Simulation summary

Within r2SCAN+rVV10 shifted to the HSE06 gap, monoclinic C6H5BF2O2 [P2_1/c, No. 14] is found to have a static refractive index n(0) of 1.70, a high-frequency dielectric constant of 2.89, a refractive index at a wavelength of 589 nm of 1.74, a birefringence in the long-wavelength limit of 0.258, a Δn at 589 nm of 0.288 and a νd of 25.
Within r2SCAN+rVV10 shifted to the HSE06 gap, monoclinic C10H18N2O6 [P2_1, No. 4] is found to have a static refractive index n(0) of 1.62, a high-frequency dielectric constant of 2.63, a refractive index at a wavelength of 589 nm of 1.64, a birefringence in the long-wavelength limit of 0.154, a Δn at 589 nm of 0.174 and a νd of 41.
Within r2SCAN+rVV10 shifted to the HSE06 gap, CsBeCrSe3 [Cmcm] is found to have a static refractive index n(0) of 2.56, a high-frequency dielectric constant of 6.57, a refractive index at a wavelength of 589 nm of 2.84, a birefringence in the long-wavelength limit of 0.319, a Δn at 589 nm of 0.451 and a direct absorption edge (α = 1 μm⁻¹) of 1.79 eV.
Within r2SCAN+rVV10 shifted to the HSE06 gap, K3ZnCl5 [I4/mcm] is found to have a static refractive index n(0) of 1.64, a high-frequency dielectric constant of 2.68, a refractive index at a wavelength of 589 nm of 1.66, a birefringence in the long-wavelength limit of 0.009, a Δn at 589 nm of 0.009 and a νd of 48.
Within r2SCAN shifted to the HSE06 gap with spin–orbit coupling, orthorhombic RbPbScF6 [Imma, No. 74] is found to have a static refractive index n(0) of 1.57, a high-frequency dielectric constant of 2.48, a refractive index at a wavelength of 589 nm of 1.59, a birefringence in the long-wavelength limit of 0.040, a Δn at 589 nm of 0.045 and a νd of 41.
Within r2SCAN shifted to the HSE06 gap, rhombohedral SrCaU2O8 [R-3m, No. 166] is found to have a static refractive index n(0) of 2.26, a high-frequency dielectric constant of 5.10, a refractive index at a wavelength of 589 nm of 2.36, a birefringence in the long-wavelength limit of 0.036, a Δn at 589 nm of 0.097 and a νd of 15.
trigonal NaTl(BF4)2 [P-3, No. 147] was studied in r2SCAN shifted to the HSE06 gap with spin–orbit coupling, where its static refractive index n(0) equals 1.43, its high-frequency dielectric constant equals 2.05, its refractive index at a wavelength of 589 nm equals 1.44, its birefringence in the long-wavelength limit equals 0.002, its Δn at 589 nm equals 0.002 and its νd equals 54.
orthorhombic Bi3B5O12 [Pnma, No. 62] was studied in r2SCAN shifted to the HSE06 gap with spin–orbit coupling, where its static refractive index n(0) equals 1.98, its high-frequency dielectric constant equals 3.91, its refractive index at a wavelength of 589 nm equals 2.03, its birefringence in the long-wavelength limit equals 0.081, its Δn at 589 nm equals 0.089 and its νd equals 28.
Within r2SCAN+U+rVV10 shifted to the HSE06 gap, trigonal Cs3RbCo2Br8 [P-3m1, No. 164] is found to have a static refractive index n(0) of 1.67, a high-frequency dielectric constant of 2.81, a refractive index at a wavelength of 589 nm of 1.70, a birefringence in the long-wavelength limit of 0.042, a Δn at 589 nm of 0.047 and a νd of 33.
monoclinic Sr2(CN2)BrCl [Cm, No. 8] was studied in r2SCAN shifted to the HSE06 gap, where its static refractive index n(0) equals 1.78, its high-frequency dielectric constant equals 3.16, its refractive index at a wavelength of 589 nm equals 1.81, its birefringence in the long-wavelength limit equals 0.239, its Δn at 589 nm equals 0.262 and its νd equals 37.
triclinic CuCoP2O7 [P1, No. 1] was studied in r2SCAN+U shifted to the HSE06 gap, where its static refractive index n(0) equals 1.77, its high-frequency dielectric constant equals 3.12, its refractive index at a wavelength of 589 nm equals 1.81, its birefringence in the long-wavelength limit equals 0.136, its Δn at 589 nm equals 0.175 and its νd equals 18.
trigonal ZnSnTeO6 [P-31c, No. 163] was studied in r2SCAN shifted to the HSE06 gap, where its static refractive index n(0) equals 1.94, its high-frequency dielectric constant equals 3.77, its refractive index at a wavelength of 589 nm equals 1.98, its birefringence in the long-wavelength limit equals 0.069, its Δn at 589 nm equals 0.065 and its νd equals 33.